Computed values

With r²SCAN+rVV10, we obtain for a Ba₂CaWO₆ (112)/BaSnO₃ (110) stack, fit 3 a work of separation of 2.98 J/m², a shortest distance across of 1.99 Å and an interface dipole of -0.709 eV.
With r²SCAN+rVV10, we obtain for an InN (112̄0)/SrTiO₃ (110) stack, fit 2 a work of separation of 1.43 J/m², a shortest distance across of 2.10 Å and an interface dipole of 0.172 eV.